First-principles data

## AlN, B-on-Al substitution paired with an Al vacancy, charge -1, spin 1, about C1 symmetry, nucleus: Al with 4 N at 1.87 to 1.93 Å, 4.55 Å from the atom with the most spin
DD-PBE0 on HSE06 geometries results
remark: the isotropic part lacks core polarization
isotropic ²⁷Al hyperfine coupling a: -13.5 MHz
axial ²⁷Al hyperfine coupling b (A∥ = a + 2b): 0.44 MHz

## α-Al2O3, F-on-O substitution paired with a Zr-on-Al substitution, charge +1, spin 1/2, about C1 symmetry, nucleus: Al with 6 O at 1.83 to 1.98 Å, 3.56 Å from the atom with the most spin
HSE06 results
remark: the isotropic part lacks core polarization
isotropic ²⁷Al hyperfine coupling a: 12.6 MHz
axial ²⁷Al hyperfine coupling b (A∥ = a + 2b): 0.93 MHz